Simulation summary

* rutile (O2Ti), Fe(Ti): r2SCAN with HSE06 band edges (remark: a charge may not be stable; such peaks were too low in GaN; this method missed its lab check on levels) PL band maximum ħω_max for radiative capture of a CBM electron in charge state 0 1.09 eV